When F6 Ga1 Y1 (Fm3̄m, no. 225) is calculated with r²SCAN, the Voigt–Reuss–Hill shear modulus is 40.90 GPa, the Hill Young's modulus E_H is 107.9 GPa, the elastic tensor component C11 is 250.1 GPa, the elastic tensor component C12 is 23.66 GPa and the elastic tensor component C44 is 17.28 GPa. We ran MS-B86bl on Bi1 Ni1 Pd6 (P4/mmm, no. 123) (-2% uniaxial strain along [001]) and found that its density of states within about 0.2 eV of the Fermi energy is 0.987 states/eV per atom, its DOS spin polarization near E_F is -38.58 % and its highest spin moment of any atom is 1.143 Bohr magnetons. We ran r²SCAN on bcc Cr (+0.5% biaxial strain in the (001) plane) (remark: doubtful: two programs disagree under PBEsol) and found that its extinction coefficient k at 589 nm is 4.140 and its extinction coefficient k at 193 nm is 2.391. When In1 K2 (P6/mmm, no. 191) is calculated with GGA-PBEsol, the Debye temperature from elastic constants is 122.7 K. We ran GGA-PBEsol on La5 Lu3 Sb8 (R3̄m, no. 166) and found that its ΔH_f is -1.1 eV/atom. We ran MACE-MPA-0 (machine-learned potential) on As1 Mo2 P1 (Pmm2, no. 25) and found that its volume is 15 Å^3/atom. We ran sX-LDA on Ge1 O12 Se4 Ti1 (P1̄, no. 2) and found that its theoretical VBM–CBM gap is 4.4 eV. When Hf1 N5 Nb1 Zr3 (Imm2, no. 44) (+2.25% shear strain between [001] and [010]) is calculated with r²SCAN, the density of states within about 0.2 eV of the Fermi energy is 0.352 states/eV per atom, the energy relative to the unstrained structure is 2.233 meV per atom and the stress in shear is 2.670 GPa. We ran rVV10 on As1 K1 Se1 Te1 (R3m, no. 160) and found that its theoretical smallest direct gap is 0.996 eV. When Mg2 Se4 Si1 (Fd3̄m, no. 227) is calculated with PET-OMat-S (machine-learned potential) (remark: without LO-TO splitting), the ω_max(Γ) is 374 1/cm. We ran r2SCAN-L on Ca1 O3 Pd1 (P6₃/mmc, no. 194) (at 4 GPa) and found that its theoretical smallest direct gap is 1.611 eV. We ran r²SCAN on FeSi-type RuGe and found that its volume is 14 Å^3/atom. We ran r²SCAN on LaScOTe2 (P4/nmm) and found that its ΔH_f is -2.3 eV/atom. When Pb5 S1 Se4 (I4/m, no. 87) is calculated with GGA-PBEsol (remark: doubtful: the gap is so narrow that the bands may be crossed or inverted), the theoretical VBM–CBM gap is 0.1 eV. When CrCo4Al3 (P4/mmm) is calculated with GGA-PBEsol, the ΔH_f is -0.4 eV/atom. When S3 Se1 W2 (Cm, no. 8) (+1.2% biaxial strain in the (100) plane) is calculated with r2SCAN+D3(BJ), the hole eff. mass (directional harmonic avg.) is 0.644 m_0, the energy relative to the unstrained structure is 4.612 meV per atom and the average in-plane stress (σ_xx + σ_yy)/2 (tensile > 0) is 3.337 GPa.